| crystal | symmetry | system | method | remark | result | measured |
|---|---|---|---|---|---|---|
| TiTaGe<sub>2</sub>Si<sub>2</sub> | F222, #22 | (110)-oriented surface, 6.3 Å thin film | r2SCAN meta-GGA | - | mean nearest-neighbor separation 2.463 Å; separation of the film's two opposite outermost atomic planes 6.003 Å; closest atom–atom distance 2.421 Å | - |
| Cd2ZnS2Se | Imm2 | (010) surface, 18.2 Å film | DFT (PBE) | - | ionisation energy 5.69 eV | - |
| orthorhombic BaI2 | Pnma | (001) surface, 21.1 Å film | DFT (PBEsol) | - | mean nearest-neighbor separation 3.448 Å; separation of the film's two opposite outermost atomic planes 19.75 Å; closest atom–atom distance 3.387 Å | - |
| CoCu | P-6m2, #187 | - | DFT (PBE) | - | lowest optical-branch frequency at the BZ center (negative for an imaginary mode) 114.9 cm-1 | - |
| ScTaO4 | I41md | - | DFT (PBEsol) | - | crystal density 6.795 g/cm^3; mean nearest-neighbor separation 1.982 Å; a 6.726 Å; lattice parameter c 6.265 Å; average distance d<sub>avg</sub> from Sc to the 6 nearest atoms 2.095 Å | - |
| NaCl-type sodium iodide | - | - | DFT (PBEsol) | - | E<sub>f</sub> -1.41 eV atom⁻¹ | formation enthalpy = -69.28 kcal/mol (291 K) |
| ordered Sn<sub>0.5</sub>Si<sub>0.5</sub>C | P6<sub>3</sub>mc, #186 | - | DFT (PBE) | - | E<sub>f</sub> 0.41 eV atom⁻¹ | - |
| orthorhombic NbO₈Ti₂W | Cmmm | neutral missing O atom (next to 2 Ti and 1 W), cell size N_atoms = 24 | SCAN | - | density of electronic states g(E) within roughly 0.4 eV on either side of the Fermi level 0.443 states/eV per atom | - |
| InGaAlP<sub>3</sub> | P3m1, #156 | (11-20)-oriented surface, 7.9 Å thin film | DFT (PBEsol) | - | electron affinity χ 4.20 eV | - |
| TaW | Cmmm, #65 | Mo at the W position, 25% Mo doping | DFT (PBE) | - | density of electronic states g(E) within roughly 0.4 eV on either side of the Fermi level 0.733 states/eV per atom | - |
| wurtzite zinc selenide | - | (10-10)-oriented surface, 6.9 Å thin film | HSE06@PBE | - | calculated band-gap energy 2.88 eV | bulk ZnSe (wurtzite, P63mc): band gap = 2.8 eV |
| Pb<sub>4</sub>SnSe<sub>3</sub>Te<sub>2</sub> | Cm, #8 | I at the Te position (site 2 of 2), sublattice concentration 1/6 | DFT (PBE) | - | a 7.728 Å; lattice constant b 4.424 Å; lattice parameter c 18.86 Å; mean dopant–neighbour distance over the 6 closest atoms 3.430 Å; per-atom volume change ΔV/V<sub>0</sub> 0.959 % | - |
| ZB gallium arsenide | - | (110)-oriented surface, 4.1 Å thin film | PET-MAD-S 1.6 (machine-learned potential) | - | surface energy γ 0.55 J/m2 | surface energy = 0.86 J/m² (zinc-blende, (110) face) |
| FeCo4 | C2/m | (001) surface, 10.5 Å film | DFT (PBEsol) | - | density of electronic states g(E) within roughly 0.2 eV on either side of the Fermi level 1.065 states/eV per atom; spin polarization near E<sub>F</sub> -65.43 %; largest on-site spin moment 2.434 μB | - |
| SiGeN<sub>2</sub>O | P2<sub>1</sub>, #4 | (100)-oriented surface, 4.8 Å thin film | r2SCAN meta-GGA | - | ionisation energy 7.11 eV | - |
| HfTaSe4 | C2/m | sheet, 2 layers | PBE+D3(BJ) | - | work function φ 4.82 eV | - |
| Cr<sub>2</sub>Tl | I4/mmm, #139 | neutral Tl on the Cr site, Tl-rich limit, 27-atom supercell | DFT (PBE) | doubtful: it includes the strain energy of another functional's geometry | formation energy E<sub>f</sub> 4.57 eV | - |
| NbMoS2Se2 | P-6m2 | - | vdW-DF-cx | - | density of electronic states g(E) within roughly 0.4 eV on either side of the Fermi level 0.496 states/eV per atom | - |
| Cr<sub>3</sub>S<sub>4</sub> | C2/m, #12 | - | DFT (PBEsol) | not the ground state | density of electronic states g(E) within roughly 0.2 eV on either side of the Fermi level 0.576 states/eV per atom; spin polarization near E<sub>F</sub> 1.95 %; largest on-site spin moment 2.126 μB | ordered moment = 2.3 μB (monoclinic, for Cr, neutron diffraction) |
| AgCu<sub>2</sub>Sn<sub>2</sub> | C2/m, #12 | (100)-oriented surface, 11.6 Å thin film | DFT (PBE) | doubtful | density of electronic states g(E) within roughly 0.2 eV on either side of the Fermi level 0.359 states/eV per atom | - |
| CdHg<sub>2</sub>Zn<sub>3</sub>Se<sub>6</sub> | Cm, #8 | - | PBE+D3(BJ) | - | calculated HOMO-LUMO gap 0.058 eV | - |
| PtTe2 | P-3m1 | (11-20) surface, 4.1 Å film | DFT (PBE) | doubtful | density of electronic states g(E) within roughly 0.2 eV on either side of the Fermi level 0.570 states/eV per atom | - |
| BiSbSe3 | R3m | sheet, 2 layers | r2SCAN+D3(BJ) | doubtful | electron affinity χ 4.89 eV | - |
| alpha-quartz germanium dioxide | P3<sub>2</sub>21, #154 | - | DFT (PBE) | - | crystal density 4.023 g/cm^3; mean nearest-neighbor separation 1.767 Å; a 5.093 Å; lattice parameter c 5.768 Å; average distance d<sub>avg</sub> from Ge to the 4 nearest atoms 1.770 Å | density = 4.23 g/cm³ (trigonal, C8 type), a = 4.987, c = 5.652 Å (α-quartz type, 299 K) |
| ordered Mg<sub>0.5</sub>Zn<sub>0.5</sub>Se | P6<sub>3</sub>mc, #186 | (10-10)-oriented surface, 7.2 Å thin film | PBE0@PBE | - | calculated band-gap energy 3.49 eV | - |
| ordered Al<sub>0.5</sub>In<sub>0.5</sub>P<sub>0.5</sub>As<sub>0.5</sub> | I2<sub>1</sub>2<sub>1</sub>2<sub>1</sub>, #24 | - | r2SCAN meta-GGA | doubtful | effective mass of electrons 0.17 mₑ | - |
| ordered In<sub>0.4</sub>Ga<sub>0.2</sub>Al<sub>0.4</sub>P | Cm, #8 | neutral Al self-interstitial, supercell size: 30 atoms, reference: pure elements | DFT (PBEsol) | - | formation energy E<sub>f</sub> 2.58 eV | - |
| perovskite KMgF3 | Pm-3m | Cu substituting for Mg, 12.5% Cu | LDA+U | - | calculated largest gap near E<sub>F</sub> 4.733 eV; calculated HOMO-LUMO gap 0.000 eV | - |
| ordered In<sub>0.25</sub>Ga<sub>0.75</sub>P<sub>0.5</sub>As<sub>0.5</sub> | P1, #1 | - | DFT (PBEsol) | - | a 3.995 Å; lattice constant b 6.919 Å; lattice parameter c 6.940 Å; crystal density 4.917 g/cm^3; mean nearest-neighbor separation 2.399 Å; average distance d<sub>avg</sub> from In to the 4 nearest atoms 2.550 Å | - |
| ordered Al<sub>0.5</sub>Ga<sub>0.5</sub>N | P3m1, #156 | neutral Al on the Ga site, supercell size: 36 atoms, reference: pure elements | r2SCAN meta-GGA | doubtful: it includes the strain energy of another functional's geometry | formation energy E<sub>f</sub> -2.11 eV | - |
| SnGeSe2S2 | - | sheet | DFT (PBEsol) | - | enthalpy of mixing from the two-dimensional end members SnGeSe<sub>4</sub> and SnGeS<sub>4</sub> of the same structure type -2.558 meV per atom | - |
| Al<sub>2</sub>SiO<sub>5</sub> | Cmcm, #63 | (001)-oriented surface, 13.6 Å thin film | DFT (PBE) | - | electron affinity χ 3.07 eV | - |